Crystal  Symmetry  System  Method  Lowest optical phonon frequency at Γ (imaginary shown as negative) [1/cm]
orthorhombic Y₂Ir₂Ga  Immm  -  SevenNet-0 (machine-learned potential)  76.31
BeGaAlTe4  I-4  -0.8% biaxial strain in the (001) plane  PET-MAD-S 1.6+D3(BJ) (machine-learned potential)  74.26
MnCo2CuN  P4/mmm  -  DFT-PBEsol  119.7
MgY3S  Pm-3m  -  DFT (LDA)  96.69